We ran MACE-MPA-0+D3(BJ) (machine-learned potential) on InAlO3 in No. 160 and found that its lowest zone-center optical phonon frequency (negative if imaginary) is 56.27 cm^-1. When LiCoSc2 in No. 225 is calculated with r2SCAN, the V/N is 16 Å3/atom.